Crystal, Space group, Case, Theory, Remark, Result
Al5Mo, R-3c, "Ag on the Mo site, doped with 12.5% silver", GGA-PBEsol, -, electronic density of states near the Fermi level (within about 0.4 eV) 0.318 states/eV per atom
Zr2Hf2S7Se, P3m1, "Br on the S site (site 1 of 7), substituted fraction x = 1/28", HSE06+D3(BJ), -, calculated highest occupied to lowest unoccupied eigenvalue gap 0.000 eV
enargite-type Cu3PS4, -, "Sb on the S site (site 1 of 3), substituted fraction x = 1/16", r2SCANh, -, calculated highest occupied to lowest unoccupied eigenvalue gap 0.613 eV; cell spin magnetic moment 1 Bohr magnetons; maximum local spin moment 0.202 Bohr magnetons
Ca3STe2(10-10), P63/mmc, 3.7-Å-thick slab, PBEsol+D3(BJ), -, CBM depth below vacuum 3.1 eV
Zr3Mn3Ge2Si, P-62m, "(10-10) surface, 11.3 Å film", r2SCAN meta-GGA, doubtful, specific surface energy 2.2 J m⁻²
GaIn4As5, Cm, "neutral In vacancy (site 4 of 4), 30-site supercell, all Δμ = 0 relative to the elemental phases", HSE06 hybrid DFT, doubtful: it includes the strain energy of another functional's geometry, E_form 4.4 eV
LuY15As2P6Te8, Cm, -, GGA-PBEsol, -, electronic density of states near the Fermi level (within about 0.4 eV) 0.347 states/eV per atom
ZnHg2Te3(100), I-4m2, 4.5-Å-thick slab, HSE06 hybrid DFT, -, calculated lowest direct bandgap 2.107 eV